DFT results

When triclinic YBr₂Cl [P1, No. 1] is calculated with HLE17 (remark: doubtful), the average electron effective mass is 3.31 m0.
When tetragonal BaAg₂F₈ [I422, No. 97] is calculated with r2SCAN (remark: doubtful), the average electron effective mass is 4.75 m0.
When triclinic BaBTe₃ [P1, No. 1] is calculated with AM05, the average electron effective mass is 0.92 m0.
We ran r²SCAN+D4 on rhombohedral BSiPN₄ [R3, No. 146] and found that its average electron effective mass is 1.57 m0.
When hexagonal NaSrP [P-62m, No. 189] is calculated with r2SCAN, the average electron effective mass is 0.27 m0.
We ran MS2 on Cu2CdSiS2Se2 [Fmm2] and found that its average electron effective mass is 0.16 m0.
We ran PBEsol on tetragonal Sc₂InYN₄ [P4mm, No. 99] and found that its average electron effective mass is 0.24 m0.
We ran TASK on tetragonal NaAgHgSiTe₄ [I-4, No. 82] and found that its average electron effective mass is 0.17 m0.
We ran rVV10 on triclinic AsP₇S₁₂ [P1, No. 1] and found that its average electron effective mass is 1.24 m0.
When orthorhombic Mg₅SSe₄ [Immm, No. 71] is calculated with r²SCAN-L (remark: doubtful), the average electron effective mass is 0.32 m0.
We ran mBJ on K2LiF3 [C2/c] and found that its average electron effective mass is 0.72 m0.
We ran AM05 on trigonal MgCdSSe [P3m1, No. 156] (under 1.5 GPa pressure) and found that its average electron effective mass is 0.17 m0.
We ran LDA on tetragonal KCdF₂Br [P4/mmm, No. 123] and found that its average electron effective mass is 0.33 m0.
We ran optB86b-vdW on monoclinic Cu₂CdSiSSe₃ [Cm, No. 8] and found that its average electron effective mass is 0.09 m0.
We ran r2SCAN on LiMgInO3 [Imm2] and found that its average electron effective mass is 0.33 m0.
When monoclinic KTlIn₂Cl₄ [P2/m, No. 10] is calculated with r²SCAN+rVV10 (remark: doubtful), the average electron effective mass is 0.37 m0.
We ran PBEsol on Fr2CsH3 [I4/mmm] and found that its average electron effective mass is 0.38 m0.
When tetragonal LiCd₂GaTe₄ [I-42m, No. 121] is calculated with PBEsol, the average electron effective mass is 0.12 m0.
We ran PBEsol on hexagonal SrPdO₃ [P6₃mc, No. 186] and found that its average electron effective mass is 1.80 m0.
We ran PBEsol on orthorhombic Ga₅BP₆ [Pmm2, No. 25] and found that its average electron effective mass is 0.56 m0.
When orthorhombic Cs₂PtF₂Br₂ [Pmm2, No. 25] is calculated with HSE06, the average electron effective mass is 1.15 m0.
When rhombohedral NaZnSeH [R-3m, No. 166] is calculated with r²SCAN+SOC, the average electron effective mass is 0.21 m0.
We ran r²SCAN+D3(BJ)-ATM on rhombohedral BeCdZn₂Se₄ [R3m, No. 160] and found that its average electron effective mass is 0.14 m0.
When La3NOS2 [C2/m] is calculated with r²SCAN+D4, the average electron effective mass is 1.02 m0.
We ran r2SCAN on monoclinic AgCa₂Br₅ [C2/c, No. 15] and found that its average electron effective mass is 0.35 m0.
We ran r2SCAN on Ba2AlAsO6 [Fm-3m] and found that its average electron effective mass is 0.22 m0.
We ran PBEsol on rhombohedral Lu₂PdZnO₆ [R-3, No. 148] and found that its average electron effective mass is 2.63 m0.
We ran r2SCAN on Cs2RbBr3 [P-3m1] and found that its average electron effective mass is 0.39 m0.
We ran r²SCAN+D3(BJ) on trigonal RbHgBiF₆ [P312, No. 149] (remark: doubtful) and found that its average electron effective mass is 5.77 m0.
We ran LDA on MgZn7SSe7 [P3m1] and found that its average electron effective mass is 0.10 m0.
When rhombohedral BaAsO₃ [R3m, No. 160] is calculated with PBEsol, the average electron effective mass is 0.45 m0.
We ran LDA on orthorhombic Zn₃STe₂ [Imm2, No. 44] and found that its average electron effective mass is 0.10 m0.